Computed values

According to r2SCAN meta-GGA, Li6NI3 [P-3m1] has a mean atomic volume of 19.9 Å³ per atom. According to HSE06 hybrid DFT, Sr3Ag2Cd2P4 [P-3m1, trigonal] has a ΔH_f of -0.78 eV/atom.